DFT results

WMoP2Sb2 (Cm, no. 8) by revTPSS => electronic density of states near the Fermi level (within about 0.4 eV) 0.283 states/eV per atom
CaYNi<sub>4</sub>Si<sub>4</sub> (Cmmm, orthorhombic), gold replacing nickel (Au<sub>Ni</sub>), sublattice concentration 1/12 by HSE06 => electronic density of states near the Fermi level (within about 0.4 eV) 0.413 states/eV per atom
Ni2AuCu (P4mm), Pt substituting for Ni (12-fold site), 1 in 16 by r²SCAN => electronic density of states near the Fermi level (within about 0.4 eV) 0.763 states/eV per atom, spin polarization near the Fermi level -60.56 %, maximum site-projected spin moment 0.797 μ_B
La<sub>8</sub>As<sub>3</sub>Se<sub>5</sub> (R-3m, rhombohedral) by r²SCAN => electronic density of states near the Fermi level (within about 0.4 eV) 0.471 states/eV per atom
TaPt3S4Se4 (P3m1), neutral Pt vacancy (site 1 of 3), 36-atom cell by HSEsol => electronic density of states near the Fermi level (within about 0.4 eV) 0.319 states/eV per atom
Ti<sub>3</sub>Mo<sub>13</sub> (Amm2, orthorhombic), niobium replacing molybdenum (Nb<sub>Mo</sub>) (site 6 of 7), sublattice concentration 1/26 by PBEsol => electronic density of states near the Fermi level (within about 0.4 eV) 0.629 states/eV per atom
Ca<sub>2</sub>Ni<sub>3</sub>AlSi<sub>4</sub> (P-4m2, tetragonal), neutral silicon vacancy (V<sub>Si</sub>) (site 3 of 3), calculated in a cell of 30 atoms by r²SCAN+rVV10 => electronic density of states near the Fermi level (within about 0.4 eV) 0.452 states/eV per atom
Sr<sub>2</sub>AuAl<sub>7</sub> (P4mm, tetragonal), gallium replacing aluminum (Ga<sub>Al</sub>) (site 1 of 5), sublattice concentration 1/28 by HSE06 => electronic density of states near the Fermi level (within about 0.4 eV) 0.248 states/eV per atom
CoAg (P-3m1, trigonal) by r²SCAN => electronic density of states near the Fermi level (within about 0.4 eV) 0.681 states/eV per atom, spin polarization near the Fermi level -63.13 %, maximum site-projected spin moment 2.100 μ_B
PtCuAl<sub>4</sub> (C2/m, monoclinic), neutral platinum on the aluminum site (Pt<sub>Al</sub>) (next to 1 Cu and 3 Pt), calculated in a cell of 36 atoms by revTPSS => electronic density of states near the Fermi level (within about 0.4 eV) 0.355 states/eV per atom
TaVSi<sub>2</sub>As<sub>2</sub> (P4mm, tetragonal), neutral silicon vacancy (Vac<sub>Si</sub>), calculated in a cell of 24 atoms by MS-PBEl => electronic density of states near the Fermi level (within about 0.4 eV) 0.376 states/eV per atom
CaPdRhGe<sub>2</sub> (I-4m2, tetragonal) by TASK => electronic density of states near the Fermi level (within about 0.4 eV) 0.474 states/eV per atom
In<sub>3</sub>S<sub>4</sub> (Fd-3m, cubic), nickel replacing indium (Ni<sub>In</sub>) (4-fold site), with 8.33% nickel by HSE06 => electronic density of states near the Fermi level (within about 0.4 eV) 0.140 states/eV per atom
Ba<sub>2</sub>TiNbO<sub>6</sub> (P4/mmm, tetragonal), neutral native titanium interstitial (Ti<sub>i</sub>), calculated in a cell of 30 atoms by PBEsol => electronic density of states near the Fermi level (within about 0.4 eV) 0.328 states/eV per atom
Mg<sub>2</sub>Pt<sub>3</sub>Ga<sub>2</sub> (R-3m, rhombohedral) by r²SCAN => electronic density of states near the Fermi level (within about 0.4 eV) 0.218 states/eV per atom
Sr<sub>3</sub>Cu<sub>4</sub>As<sub>4</sub> (P-3m1, trigonal), barium replacing strontium (Ba<sub>Sr</sub>) (site 2 of 2), sublattice concentration 1/9 by HSE06 => electronic density of states near the Fermi level (within about 0.4 eV) 0.299 states/eV per atom
Ta<sub>5</sub>CdS<sub>12</sub> (P-62m, hexagonal), two dopants in close proximity by r²SCAN => electronic density of states near the Fermi level (within about 0.4 eV) 0.504 states/eV per atom
cubic Laves phase ScIr<sub>2</sub>, neutral iridium on the scandium site (Ir<sub>Sc</sub>), calculated in a cell of 24 atoms by r²SCAN => electronic density of states near the Fermi level (within about 0.4 eV) 0.861 states/eV per atom
Ta4VMo (I4/mmm) by r²SCAN => electronic density of states near the Fermi level (within about 0.4 eV) 1.199 states/eV per atom, shear modulus (VRH average) 61.43 GPa, E<sub>Hill</sub> 167.9 GPa, mixing energy relative to Ta<sub>2</sub>Mo and Ta<sub>2</sub>V in the P4/mmm structure 3.201 meV atom⁻¹, ν<sub>VRH</sub> 0.366, longitudinal wave velocity of the polycrystalline aggregate 4.511 km s⁻¹
Co2Hf3Si4 (C2/m), neutral Co vacancy, 27-atom cell by HSEsol => electronic density of states near the Fermi level (within about 0.4 eV) 0.362 states/eV per atom
Ba<sub>3</sub>FeTaNbO<sub>9</sub> (P3m1, trigonal) by AM05 => electronic density of states near the Fermi level (within about 0.4 eV) 0.188 states/eV per atom, spin polarization near the Fermi level -99.68 %, maximum site-projected spin moment 3.642 μ_B
Ca2PdCuAl4 (Amm2) by HSE06 => electronic density of states near the Fermi level (within about 0.4 eV) 0.324 states/eV per atom
Y<sub>8</sub>Ge<sub>5</sub>Te (I-4, tetragonal), lead replacing germanium (Pb<sub>Ge</sub>) (site 1 of 2), sublattice concentration 1/10 by PBEsol => electronic density of states near the Fermi level (within about 0.4 eV) 0.673 states/eV per atom
Ba<sub>2</sub>Mg<sub>6</sub>Ga<sub>3</sub> (P31m, trigonal) by SCAN => electronic density of states near the Fermi level (within about 0.4 eV) 0.643 states/eV per atom